r2SCAN gives substitutional arsenic on the zinc site (As_Zn) in zinc blende SZn (#216) a Bader charge of the As atom in charge state +3 of 1.19 e, a Bader charge of the As atom in charge state +2 of 0.97 e, a Bader charge of the As atom in charge state +1 of 0.91 e, a Bader charge of the As atom in charge state 0 of 0.61 e and a Bader charge of the As atom in charge state -1 of 0.29 e.